Computed values

Ga2Al2BP5 (R3m), +1.5% (10-10) biaxial strain by PBEsol → energy relative to the unstrained cell 5.034 meV/atom, mean in-plane stress, positive in tension 2.853 GPa
AlInWO6 (P312), under biaxial strain of +2% in the (10-10) plane, other dimensions fixed by PBEsol → energy relative to the unstrained cell 13.18 meV/atom, mean in-plane stress, positive in tension 9.594 GPa
InAl3P3As (Pmm2), +1.5% biaxial strain in the (001) plane, other dimensions held by LDA → energy relative to the unstrained cell 5.371 meV/atom, mean in-plane stress, positive in tension 2.561 GPa
γ-Sr2GeSe4, under biaxial strain of -2.25% in the (001) plane, other dimensions fixed by PET-OMAD-S (machine-learned potential) → energy relative to the unstrained cell 5.787 meV/atom, mean in-plane stress, positive in tension -1.545 GPa